Crystal  Case  Method  Remark  Result
amorphous multicomponent oxide with In, Ga and Zn cations in a mole ratio of 1:4:1  O atom (bonded to 2 Ga and 2 Zn; 3.78 Å from the defect) at interstitial H (charge +1; as a hydroxyl; nearest metals Ga at 2.3 Å, Zn at 2.4 Å, Zn at 2.4 Å, Ga at 2.7 Å and Ga at 3.0 Å)  r2SCAN meta-GGA  such values missed their lab check; a learned potential made the glass  quadrupole coupling C_Q of ¹⁷O 2.99 MHz; field-gradient asymmetry η 0.77
amorphous multicomponent oxide with In, Ga and Zn cations in a mole ratio of 2:3:1  O atom (bonded to 1 In, 1 Ga and 1 Zn; 3.78 Å from the defect) at interstitial H (charge -1; as a hydroxyl; nearest metals Ga at 2.5 Å, In at 2.7 Å, In at 2.8 Å, In at 3.0 Å and Ga at 3.0 Å)  HSE06 on r²SCAN geometries  such values missed their lab check; a learned potential made the glass; it may ionize in a larger cell; metals trap two of the electrons, and in HSE06 such forms are almost never as stable as charge +1  quadrupole coupling C_Q of ¹⁷O 5.67 MHz
amorphous In-Zn-O with In:Zn = 5:1  O atom (bonded to 4 In; 3.72 Å from the defect) at an O vacancy holding one H (charge +1; as H on metal; the missing O was bonded to 4 In; nearest metals In at 2.0 Å, In at 2.3 Å, In at 2.5 Å, In at 2.9 Å and Zn at 3.4 Å)  r2SCAN meta-GGA  such values missed their lab check; a learned potential made the glass; the sign means little, as η is near 1  quadrupole coupling C_Q of ¹⁷O -2.76 MHz; field-gradient asymmetry η 0.92
amorphous In-Ga-O with In:Ga = 2:1  O atom (bonded to 4 In; 2.41 Å from the defect) at an O vacancy holding one H (charge +1; as H on metal; the missing O was bonded to 4 In; nearest metals In at 2.0 Å, In at 2.3 Å, In at 2.4 Å, In at 2.5 Å and In at 3.3 Å)  LAK on r²SCAN geometries  such values missed their lab check; a learned potential made the glass; includes a lasting rearrangement of the glass  quadrupole coupling C_Q of ¹⁷O 2.06 MHz
amorphous Ga-Zn-O with Ga:Zn = 2:1  O atom (bonded to 2 Ga and 1 Zn; 2.50 Å from the defect) at interstitial H (charge -1; as H on metal; nearest metals Zn at 1.6 Å, Ga at 1.8 Å, Ga at 2.9 Å, Zn at 3.1 Å and Zn at 3.2 Å)  HSE06 on r²SCAN geometries  such values missed their lab check; a learned potential made the glass; usually not the lowest form at this charge  quadrupole coupling C_Q of ¹⁷O 5.93 MHz
amorphous Ga-Zn oxide (Ga:Zn = 1:2)  O atom (bonded to 2 Ga and 1 Zn; 2.97 Å from the defect) at an O vacancy (charge 0; the missing O was bonded to 2 Ga and 2 Zn; nearest metals Ga at 1.5 Å, Zn at 1.5 Å, Ga at 1.9 Å, Zn at 2.9 Å and Ga at 3.5 Å)  LAK on r²SCAN geometries  such values missed their lab check; a learned potential made the glass  quadrupole coupling C_Q of ¹⁷O 4.30 MHz
amorphous Ga-Zn-O with Ga:Zn = 5:1  O atom (bonded to 2 Ga and 1 Zn; 2.80 Å from the defect) at interstitial H (charge +1; as a hydroxyl; nearest metals Ga at 2.4 Å, Ga at 2.4 Å, Ga at 2.8 Å, Ga at 3.0 Å and Ga at 3.1 Å)  LAK on r²SCAN geometries  such values missed their lab check; a learned potential made the glass  quadrupole coupling C_Q of ¹⁷O 5.73 MHz
amorphous multicomponent oxide with In, Ga and Zn cations in a mole ratio of 3:1:1  O atom (bonded to 1 In, 1 Ga and 2 Zn; 2.57 Å from the defect) at an O vacancy holding two H (charge +2; as one H on metal and a hydroxyl; the missing O was bonded to 2 In and 1 Ga; nearest metals Ga at 1.7 Å, In at 2.3 Å, In at 2.9 Å, In at 3.3 Å and Zn at 3.4 Å)  r2SCAN meta-GGA  such values missed their lab check; a learned potential made the glass; includes a lasting rearrangement of the glass; the sign means little, as η is near 1  quadrupole coupling C_Q of ¹⁷O -2.51 MHz; field-gradient asymmetry η 0.98
amorphous In-Zn-O with In:Zn = 1:5  O atom (bonded to 4 Zn; 3.55 Å from the defect) at an O vacancy (charge +2; the missing O was bonded to 1 In and 3 Zn; nearest metals Zn at 2.4 Å, Zn at 2.5 Å, Zn at 2.7 Å, Zn at 3.1 Å and In at 3.1 Å)  LAK on r²SCAN geometries  such values missed their lab check; a learned potential made the glass; includes a lasting rearrangement of the glass  quadrupole coupling C_Q of ¹⁷O 1.58 MHz
amorphous In-Ga-O with In:Ga = 1:2  O atom (bonded to 1 In and 1 Ga; 2.88 Å from the defect) at interstitial H (charge -1; as H on metal; nearest metals Ga at 1.6 Å, In at 1.9 Å, Ga at 2.9 Å, Ga at 3.3 Å and In at 3.6 Å)  HSE06 on r²SCAN geometries  such values missed their lab check; a learned potential made the glass; usually not the lowest form at this charge  quadrupole coupling C_Q of ¹⁷O -5.97 MHz
amorphous Ga-Zn-O with Ga:Zn = 1:1  O atom (bonded to 2 Ga and 1 Zn; 3.10 Å from the defect) at an O vacancy holding one H (charge +1; as H on metal; the missing O was bonded to 1 Ga and 2 Zn; nearest metals Zn at 1.6 Å, Zn at 1.9 Å, Ga at 2.8 Å, Ga at 3.2 Å and Ga at 3.4 Å)  LAK on r²SCAN geometries  such values missed their lab check; a learned potential made the glass; includes a lasting rearrangement of the glass; the sign means little, as η is near 1  quadrupole coupling C_Q of ¹⁷O -3.76 MHz
amorphous multicomponent oxide with In, Ga and Zn cations in a mole ratio of 4:1:1  O atom (bonded to 2 In and 1 Ga; 3.69 Å from the defect) at an O vacancy (charge +2; the missing O was bonded to 2 In and 1 Ga; nearest metals In at 2.0 Å, Ga at 2.1 Å, In at 2.7 Å, Zn at 3.1 Å and Ga at 3.1 Å)  HSE06 on r²SCAN geometries  such values missed their lab check; a learned potential made the glass  quadrupole coupling C_Q of ¹⁷O 4.98 MHz
amorphous multicomponent oxide with In, Ga and Zn cations in a mole ratio of 10:1:1  O atom (bonded to 3 In at 2.03 to 2.12 Å), pristine structure from quench run 5  r²SCAN with semicore states  such values missed their lab check; a learned potential made the glass  quadrupole coupling C_Q of ¹⁷O 4.56 MHz
amorphous In-Ga-O with In:Ga = 1:5  O atom (bonded to 3 Ga; 3.92 Å from the defect) at interstitial H (charge +1; as a hydroxyl; nearest metals Ga at 2.4 Å, Ga at 2.5 Å, Ga at 2.6 Å, Ga at 2.8 Å and Ga at 3.1 Å)  r2SCAN meta-GGA  such values missed their lab check; a learned potential made the glass; includes a lasting rearrangement of the glass  quadrupole coupling C_Q of ¹⁷O 5.71 MHz; field-gradient asymmetry η 0.10
amorphous multicomponent oxide with In, Ga and Zn cations in a mole ratio of 1:3:6  O atom (bonded to 2 Ga and 2 Zn; 3.15 Å from the defect) at an O vacancy with one H 2.9 Å away (charge -1; as H on metal; the missing O was bonded to 1 Ga and 2 Zn; the metals nearest to the vacant site are Ga at 1.5 Å, Zn at 1.7 Å, Zn at 1.8 Å, Zn at 2.7 Å and Ga at 3.3 Å)  r2SCAN meta-GGA  such values missed their lab check; a learned potential made the glass; metals trap two of the electrons, and in HSE06 such forms are almost never as stable as charge +1  quadrupole coupling C_Q of ¹⁷O 2.90 MHz; field-gradient asymmetry η 0.53
amorphous Ga-Zn-O with Ga:Zn = 1:5  O atom (bonded to 1 Ga and 3 Zn at 1.83 to 2.07 Å), pristine structure from quench run 3  LAK on r²SCAN geometries  such values missed their lab check; a learned potential made the glass  quadrupole coupling C_Q of ¹⁷O -2.68 MHz